Calculated properties

Formula	Space group	Case	Functional	Remark	ΔE$_f$ [eV]
Bi4 In1 Se7	P$\bar{3}$m1	In$_{\mathrm{i}}^{0}$ center, supercell size: 36 atoms, reference: pure elements	DFT-LDA	doubtful: it includes the strain energy of another functional's geometry	-0.1
In3 N7 Sc2 Y2	R3m	v$_{\mathrm{In}}^{0}$ center (site 1 of 3), supercell size: 42 atoms, reference: pure elements	GGA-PBEsol	doubtful: it relaxed to a cell whose proportions differ from the given one's by over 8%	5.3
Mg2 O3 V1	Immm	Va$_{\mathrm{V}}^{0}$ center, supercell size: 48 atoms, reference: pure elements	r2SCAN meta-GGA	-	0.9
Co1 Cu1 Sc1 Sn1	F$\bar{4}$3m	Co$_{\mathrm{Sc}}^{0}$ center, supercell size: 32 atoms, reference: pure elements	GGA-PBEsol	-	2.0
Sc4IrPd3	P4/mmm	neutral Ir-on-Sc antisite (next to 4 Ir, 4 Pd and 6 Sc), 32-atom cell, from the pure elements	N12	doubtful: it includes the strain energy of another functional's geometry	2.1
Ca2 Mn1 P3 Pd7	I$\bar{4}$m2	v$_{\mathrm{Pd}}^{0}$ center (site 1 of 4), supercell size: 26 atoms, reference: pure elements	GGA-PBEsol	-	1.8
N2 Y3	R$\bar{3}$m	v$_{\mathrm{Y}}^{0}$ center (3-fold site), 35-atom cell, N-rich growth conditions	r2SCAN meta-GGA	-	-0.1
MgCdHgTe3	P-4m2	neutral Mg-on-Hg antisite (site 2 of 2), 24-atom cell, from the pure elements	GGA-PBEsol	-	-1.3